formula & case & method & remark & isotropic ⁶⁷Zn hyperfine coupling a [MHz] & axial ⁶⁷Zn hyperfine coupling b (A∥ = a + 2b) [MHz] \\
\hline
B4 zinc monoxide & Mn substitutional on Zn (Mn$_\text{Zn}$), charge +1, spin 2, about Cs symmetry, nucleus: Zn with 4 O at 1.95 to 2.02 Å, 3.26 Å from the atom with the most spin, mean of 2 alike & HSE06 hybrid DFT & the isotropic part lacks core polarization & 1.69 & 0.20 \\